## perovskite CaTiO3 with 1 Ca replaced by Na and 1 Ti by Nb in a supercell of 8 formula units, one quasi-random cell, stress-free, space group P1, pseudocubic axes a ≤ b ≤ c
LDA results
remark: the same calculation in PBEsol on the r2SCAN+rVV10 structure missed its lab check
ion-clamped dielectric constant in the a direction: 6.22
optical dielectric constant along the b axis: 6.16
high-frequency dielectric constant along c: 6.17